Simulation summary

Q: What does r2SCAN+rVV10 give for HfCl4 adsorbed on a full inhibitor layer of 1,3-dimethylimidazol-2-ylidene (bound by IMe + H* → C5H9N2*; 0.8 per nm²) on amorphous HfO2 with 6.7 OH per nm² (1.19 nm² cell) (remark: one patch of a glass that a learned potential made)?
A: The minimum Cl(molecule)–Hf(surface) distance is 2.87 Å, the minimum Hf(molecule)–O(surface) distance is 2.10 Å, the z(Hf, precursor) − z(top heavy atom, undisturbed layer) is 0.3 Å and the net molecular charge in the adsorbed state (Bader partitioning) is -0.18 e.